Ba2Sr2Hf3ZrO12 (space group P4mm) | LDA (remark: doubtful) | harmonic mean of the directional hole effective masses 1.204 m0
AlIn3P2As2 (space group Fmm2) | PBEsol | harmonic mean of the directional hole effective masses 0.117 m0 | E_mix (ref. In2PAs and Al2PAs, both P-4m2) 2.483 meV/atom
Li3NbTe4 (space group P-43m) | PBE | harmonic mean of the directional hole effective masses 1.138 m0 | Voigt–Reuss–Hill shear modulus 4.87 GPa | VRH Young's modulus 12.31 GPa | single-crystal elastic constant C11 21.98 GPa | single-crystal elastic constant C12 2.11 GPa | single-crystal elastic constant C44 2.89 GPa
MgZn4S2O3 (space group Cm) | r2SCAN (remark: doubtful) | harmonic mean of the directional hole effective masses 0.727 m0
Sn2Ge2SSe3 (space group Pm), freestanding sheet, 2 layers | LDA | harmonic mean of the directional hole effective masses 0.284 m0
minium (trilead tetraoxide) | optB86b-vdW | harmonic mean of the directional hole effective masses 1.097 m0
MgCdZn4O6 (space group Cm) | r2SCAN | harmonic mean of the directional hole effective masses 0.674 m0
WMoS2Se2 (space group Cm) | r²SCAN+D3(BJ) | harmonic mean of the directional hole effective masses 0.824 m0
rhombohedral antimony(III) iodide (space group R-3) | PBE+D3(BJ) | harmonic mean of the directional hole effective masses 1.365 m0
InAlO3 (space group Cm) | PBEsol (remark: doubtful) | harmonic mean of the directional hole effective masses 3.342 m0
TaVW2O11 (space group R3m) | PBE+D3(BJ) (remark: doubtful) | harmonic mean of the directional hole effective masses 2.674 m0
HfZr2Se6 (space group R-3), freestanding sheet, 2 layers | PBE | harmonic mean of the directional hole effective masses 0.182 m0
B6P5N (space group P31m) | GFN1-xTB (tight binding) | harmonic mean of the directional hole effective masses 0.369 m0 | Voigt–Reuss–Hill shear modulus 155.9 GPa | VRH Young's modulus 365.9 GPa | highest phonon frequency at q = 0 for the cell used in the calculation 843.0 1/cm | E_mix (ref. BN and BP, both P63mc) 139.8 meV/atom | Hill-averaged Poisson ratio 0.173
Ga2SeS, freestanding sheet | PBE | harmonic mean of the directional hole effective masses 2.968 m0
In3GaTe2Se2 (space group Cm), freestanding sheet, 1 layer | PBE+D3(BJ) | harmonic mean of the directional hole effective masses 0.268 m0
MgCdZn2SeS3 (space group Cm) | PBEsol | harmonic mean of the directional hole effective masses 0.387 m0 | E_mix (ref. MgCdZn2Se4 and MgCdZn2S4, both Cm) 7.303 meV/atom